compound	symmetry	theory	remark	calculated offset of the absorption onset above the band gap [eV]	direct optical absorption onset E_onset at 10 μm⁻¹ [eV]	direct optical absorption coefficient α at λ = 589 nm [per μm]	ideal solar cell efficiency η (thickness L = 0.5 μm, direct absorption) [%]
thallium indium sulfide (TlInS2)	No. 15	r²SCAN+rVV10 shifted to the HSE06 gap	-	0.13	3.20	0.00	15.2
Ag2CuVTe4	P-42m	r²SCAN+rVV10 shifted to the HSE06 gap	-	0.44	1.67	41	21.2
Pb2IBrF2	No. 99	r²SCAN shifted to the HSE06 gap with spin–orbit coupling	-	0.51	3.55	0.00	4.2
ZrHSeI	R3m	r²SCAN+rVV10 shifted to the HSE06 gap	-	0.38	2.69	0.00	8.4
Ba2SrTe3	P-3m1	r²SCAN+rVV10 shifted to the HSE06 gap	-	0.54	2.99	0.00	5.1
AcNiPuS4 (actinium nickel plutonium sulfide)	No. 2	r²SCAN shifted to the HSE06 gap	-	0.15	1.43	35	28.1
La7Mo7O30	R-3	r²SCAN+U shifted to the HSE06 gap	-	0.09	1.62	1.8	23.6
CuPt-ordered InAs0.5P0.5	-	r²SCAN+rVV10 shifted to the HSE06 gap	-	0.09	2.32	7.5	25.0
NiCo2SiO4	No. 8	r²SCAN+U shifted to the HSE06 gap	-	1.38	2.37	0.00	4.8
monocalcium ferrite (CaFe2O4)	No. 59	r²SCAN+U shifted to the HSE06 gap	-	1.25	3.93	0.00	1.1
tetragonal TmAgTe2	-	r²SCAN+rVV10 shifted to the HSE06 gap	4f levels left out	0.56	2.59	2.5	18.4
BiGaO2S	No. 99	r²SCAN shifted to the HSE06 gap	-	1.30	4.23	0.00	0.5